Simulation summary

Q: What does DFT (r2SCAN) give for the Ag2TeI4(100) surface (I4/m) (8.0 Å film)?
A: The computed Eg is 1.5 eV.

Q: What does MACE-MPA-0 (machine-learned potential) give for CaUO4 (R-3m)?
A: The volume per atom is 13 A^3/atom.

Q: What does DFT (PBEsol) give for a neutral bromine-site vacancy in vacancy-ordered double perovskite Cs2TeBr6 (36-atom cell, from the pure elements)?
A: The energy of formation is 1.7 eV.

Task: estimate the PBEsol+DMFT result for Co3Sn4 (R-3m).
Answer: maximum PM-phase persistent d-shell moment 0.338 μB and highest instantaneous on-site magnetic moment of the d electrons 1.428 μB